Computed values

| compound | symmetry | method | result |
|---|---|---|---|
| Rb3GdI4Br2 | C2 | r2SCAN+rVV10 | energy above the ground-state hull 68 meV per atom; E_coh 3.32 eV atom⁻¹; density 3.72 g/cc; energy of formation including the spin-orbit interaction -1.751 eV atom⁻¹ |
| C7H10I2N2OSe | No. 2 | r2SCAN+rVV10 | n(N 2p) per atom summed over filled states 3.3; DOS-weighted average of E − E_VBM over occupied N 2p states -6.85 eV; n(Se 4p) per atom summed over filled states 4.0; DOS-weighted average of E − E_VBM over occupied Se 4p states -2.12 eV; n(I 5p) per atom summed over filled states 5.1; DOS-weighted average of E − E_VBM over occupied I 5p states -1.33 eV |